Computed values

Within DFT (LDA), Zr₅Nb₃Pd₂ (space group Amm2) (remark: doubtful: it includes the strain energy of another functional's geometry) is found to have an energy of mixing from Nb4Pd and Zr4Pd in the Fmmm structure of 101.9 meV/atom.